DFT results

Q: What does HSE06+D3(BJ) give for C$_{10}$H$_{8}$Br$_{2}$F$_{2}$N$_{2}$Pt [P$\bar{1}$] (at 0.5 GPa)?
A: The electron effective mass is 1.82 m_e.

Q: What does DFT (LDA) give for C$_{5}$H$_{5}$Cl$_{3}$Ti [P2$_{1}$/m] (at 1 GPa) (remark: doubtful)?
A: The electron effective mass is 3.56 m_e.